Formula  Symmetry  Case  Functional  Remark  Relative energy E<sub>rel</sub> (reference: Cmc21 ordering) [meV atom⁻¹]
aluminum orthotantalate (AlTaO<sub>4</sub>)  P1, triclinic  Cm order with 62% unlike pairs  LDA  doubtful: it includes the strain energy of another functional's geometry  -60.52